Computed values

am-InGaZnO4, O atom (bonded to 1 In, 1 Ga and 2 Zn; 3.27 Å from the defect) at interstitial H (charge -1; as H on metal; nearest metals Zn at 1.6 Å, Ga at 1.9 Å, Zn at 2.7 Å, Zn at 3.0 Å and Zn at 3.6 Å)
functional: LAK on r2SCAN geometries
remark: such values missed their lab check; a learned potential made the glass; usually not the lowest form at this charge
nuclear quadrupole coupling constant C_Q of ¹⁷O: -2.69 MHz